Calculated properties

Mn3FeCoPd2Ni (C2/m); HSE06 hybrid DFT (remark: doubtful: it includes the strain energy of another functional's geometry); mixing enthalpy with respect to I4/mmm Fe₄CoPd₂Ni and I4/mmm Mn₄CoPd₂Ni -36.48 meV per atom